First-principles data

compound	system	functional	remark	valence band maximum below the vacuum level [eV]
GaIn₂Sb₃Te₉	two-dimensional (2D) nanosheet	DFT-LDA	doubtful	4.77
ordered W₀.₅Mo₀.₅Se₁.₅Te₀.₅	two-dimensional (2D) nanosheet	DFT (r2SCAN)	doubtful	5.51
ordered Mo₀.₅W₀.₅S₂	two-dimensional (2D) nanosheet	DFT-LDA	-	6.05
ordered TiS₀.₅Se₁.₅	two-dimensional (2D) nanosheet, lattice parameters set to Sn₂SSe₃ values	DFT (r2SCAN)	-	6.32
GeSb₂STe₃	two-dimensional (2D) nanosheet	DFT-LDA	doubtful	5.30
B₃P₂N	two-dimensional (2D) nanosheet	DFT (r2SCAN)	-	4.52
SnSSe	two-dimensional (2D) nanosheet	DFT (PBE)	doubtful	6.61
WSeTe	two-dimensional (2D) nanosheet	HSE06@PBE	-	4.94